* first transition state in the aqueous cleavage of the Si-N bond of Si(NH2)3-NHSi(NH2)3 (a cluster model of silicon nitride) by acid hydrolysis with H3O⁺, 3 further explicit waters, etchant at 1 mol/L, associative path; at this point: Si-O forms: ωB97M-V/SMD//B3LYP-D4 Si–N(leaving group) Wiberg bond index 0.80, IAO atomic charge at the Si centre 1.74 e, IAO atomic charge on the departing N atom -1.20 e, Wiberg index of the developing Si···O bond 0.20
* orthorhombic MoN in Pnma, Co_Mo: RPBE on r2SCAN geometries (remark: not checked against measurements; the perfect host can distort, which makes this less sure) dissolution energy of Co with elemental bulk Co and Mo as reference states 1.36 eV
* In-Ga-Zn oxide (amorphous, 1:1:4 metal atomic ratio), O atom (bonded to 1 Ga and 3 Zn; 3.69 Å from the defect) at an O vacancy (charge 0; the missing O was bonded to 1 In, 1 Ga and 1 Zn; nearest metals In at 1.9 Å, Zn at 2.0 Å, Ga at 2.0 Å, Zn at 3.2 Å and Zn at 3.3 Å): DFT-r2SCAN (remark: such values missed their lab check; a learned potential made the glass; it may ionize in a larger cell; the sign means little, as η is near 1) C_Q(¹⁷O) 2.23 MHz, ηQ 0.98
* decomposition of adsorbed SiCl2N(C(CH3)(NCH3))(CH3) to adsorbed SiClN(C(CH3)(NCH3))(CH3) and an adsorbed chlorine atom on the silicon-terminated (011) surface of IrSi (indexed with b < a < c): harmonic transition-state theory on r2SCAN+rVV10//rev-vdW-DF2 (remark: the same calculation in rev-vdW-DF2 missed its lab check on barriers) log10 k_fwd (s⁻¹) at 200 °C 11.7, log10 k_fwd (s⁻¹) at 300 °C 11.8, log10 k_fwd (s⁻¹) at 400 °C 11.9, log10 of the backward rate constant in site⁻¹ s⁻¹ at 300 °C and unit coverages 4.4
* the aqueous cleavage of the P-O bond of PH(O)(OCH2CH3)-OCH2CH3 by OH⁻, 3 further explicit waters, etchant at 1 mol/L, associative path: ωB97M-V/SMD//B3LYP-D4 (remark: this method missed its lab check) electronic energy of the pre-reaction complex with respect to the separated reactants -34.8 kJ/mol, electronic energy of transition state 1 (phosphorus–oxygen bond formation) referenced to the infinitely separated reactants -1.5 kJ/mol, electronic energy of the adduct intermediate relative to the separated reactants -34.3 kJ/mol, ΔEel(TS2, P–O cleavage + 2 H transfers) vs. separated reactants -19.4 kJ/mol, ΔE_elec of the product complex vs. separated reactants -141.7 kJ/mol
* a-Si3N4 with an areal density of 4.3 per nm² for NH2 and 4.3 per nm² for NH, reaction N-H* + HfCp(NMe2)3 → N-Hf(C5H5)(NMe2)2* + HNMe2 (HfCp(NMe2)3 = (cyclopentadienyl)tris(dimethylamido)hafnium) at a full inhibitor layer of trichloro(propyl)silane (bound by Si(nPr)Cl3 + H* → SiC3H7Cl2* + HCl; 2.6 per nm²), less one molecule per cell,, supercell area of 1.16 nm²: rev-vdW-DF2//r2SCAN+rVV10 (remark: not checked against measurements; its edge-sharing tetrahedra may be unusually reactive; one patch of a glass that a learned potential made; the slab has a lower form) apparent activation energy relative to the separated reactants 1.27 eV, surface reaction barrier starting from the adsorbed state 1.93 eV, shift of the transition-state energy by the inhibitor, inhibited less uninhibited surface, each at its best site 1.57 eV, reaction energy to the adsorbed products, relative to the separated reactants 1.28 eV, energy of the separated products relative to the separated reactants 0.73 eV
* an isolated pair of neutral Li atoms, lowest electronic state found: scalar-relativistic r2SCAN E(next) − E(lowest) for the electron configurations found at R = 1.5 Å 0.21 eV, E(next) − E(lowest) for the electron configurations found at R = 1.6 Å 0.34 eV, E(next) − E(lowest) for the electron configurations found at R = 1.8 Å 0.59 eV, E(next) − E(lowest) for the electron configurations found at R = 2 Å 0.78 eV, E(next) − E(lowest) for the electron configurations found at R = 2.2 Å 0.91 eV
* trigonal Cu2Al3 in P-3m1, V_Al, crystallographic position 2d, occupied by Al in the ideal crystal: RPBE + defect scattering theory (remark: not checked against measurements) direction-averaged residual resistivity per atomic percent in the dilute limit 9.51 μΩ cm per at.%